DFT results

MgZn7Se8 in F-43m, As on Mg's site, an ordered alloy, with the pure elements as reservoirs / r²SCAN with HSE06 band edges (remark: not checked against measurements) / E_form (EF at midgap): 4.07 eV / preferred defect charge q with the electron chemical potential at mid-gap: 1 e
Al₇BN₈ in Cm, Ar in an interstitial position, ordered compound, μi set to the pure elements / r²SCAN with HSE06 band edges (remark: a lower state may be missing; not checked against measurements) / E_form (EF at midgap): 8.09 eV / preferred defect charge q with the electron chemical potential at mid-gap: 0.00 e
β-yttrium fluoride, P in an interstitial position, atoms exchanged with reservoirs of the pure elements / hybrid DFT (HSE06) (remark: a lower state may be missing; not checked against measurements) / E_form (EF at midgap): 6.18 eV / preferred defect charge q with the electron chemical potential at mid-gap: 1 e / formation energy at the VBM for charge state +3: -8.86 eV / formation energy at the VBM for charge state +1: 1.07 eV / formation energy at the VBM for charge state 0: 6.70 eV / formation energy at the VBM for charge state -1: 12.91 eV
orthorhombic tantalum(V) nitride, Ba atom occupying a Ta lattice site, 4c Wyckoff site, 6 N neighbors at an average of 2.08 Å, chemical potentials referenced to the elemental phases (Δμi = 0) / rev-vdW-DF2 with HSE06 band edges (remark: not converged with the cell's size; not checked against measurements) / E_form (EF at midgap): 5.65 eV / preferred defect charge q with the electron chemical potential at mid-gap: -3 e